First-principles data

Crystal & Symmetry & Method & Result & observed \\
\hline
monoclinic NaNO₃ & Cc & DFT-HSE06 & theoretical VBM–CBM gap 5.2 eV & - \\
tetragonal Nb₂O₅ & P4₁2₁2 & DFT-r2SCAN & mass density 4.51 g/cm³; formation energy ΔEcp relative to the most competing phases 6 meV per atom; cohesive energy Ec 6.75 eV/atom & Nb2O5 (phase not stated): density 4.5 g/cm³, cohesive energy 6.79 eV per atom \\